Q: What does ωB97M-V//ωB97X-D3(BJ) give for the gas-phase dissociation MgCl(SMe)⁺ → Mg(SMe)⁺ + Cl (remark: not checked against measurements)?
A: The energy change on dissociation at 0 K is 3.01 eV.

Task: estimate the ωB97M-V//ωB97X-D3(BJ) result for gas-phase elimination of an atomic fluorine anion from PtF5⁻ to leave PtF4 (remark: not checked against measurements).
Answer: energy change on dissociation at 0 K 3.83 eV

Q: What does ωB97M-V//ωB97X-D3(BJ) give for the gas-phase dissociation Ni(MeCp)F⁺ → NiF⁺ + MeCp (remark: not checked against measurements; spin-contaminated)?
A: The energy change on dissociation at 0 K is 4.40 eV.

Task: estimate the ωB97M-V//ωB97X-D3(BJ) result for anion dissociation (MoF5(OH)⁻ → MoF4(OH)⁻ + F, gas phase) (remark: not checked against measurements).
Answer: energy change on dissociation at 0 K 4.22 eV

Q: What does ωB97M-V//ωB97X-D3(BJ) give for the gas-phase dissociation WO2I⁺ → WO2⁺ + I (remark: not checked against measurements)?
A: The energy change on dissociation at 0 K is 2.94 eV.

Task: estimate the ωB97M-V//ωB97X-D3(BJ) result for the gas-phase dissociation Si(nBu)F2⁺ → SiF2 + nBu⁺ (rearranged) (remark: not checked against measurements).
Answer: energy change on dissociation at 0 K 1.60 eV

Q: What does ωB97M-V//ωB97X-D3(BJ) give for the gas-phase dissociation BH2(NHtBu)⁺ → BH2⁺ + NHtBu (remark: not checked against measurements)?
A: The energy change on dissociation at 0 K is 4.77 eV.

Task: estimate the ωB97M-V//ωB97X-D3(BJ) result for the gas-phase dissociation In(allyl)Me⁺ → InMe + allyl⁺ (remark: not checked against measurements).
Answer: energy change on dissociation at 0 K 2.64 eV

Task: estimate the ωB97M-V//ωB97X-D3(BJ) result for the gas-phase dissociation Ir(allyl)2⁺ → Ir(allyl) + allyl⁺ (remark: not checked against measurements).
Answer: energy change on dissociation at 0 K 4.99 eV

Q: What does ωB97M-V//ωB97X-D3(BJ) give for anion dissociation (TaCl4I⁻ → TaCl3I⁻ + Cl, gas phase) (remark: not checked against measurements)?
A: The energy change on dissociation at 0 K is 4.25 eV.

Q: What does ωB97M-V//ωB97X-D3(BJ) give for the reaction MoBr(CO)4⁺(g) → MoBr(CO)3(g) + CO⁺(g) (remark: not checked against measurements; a ground state's spin is unsure)?
A: The energy change on dissociation at 0 K is 7.29 eV.

Task: estimate the ωB97M-V//ωB97X-D3(BJ) result for the gas-phase dissociation Ru(allyl)2(CO)⁻ → Ru(allyl)(CO)⁻ + allyl (remark: not checked against measurements; a ground state's spin is unsure).
Answer: energy change on dissociation at 0 K 2.75 eV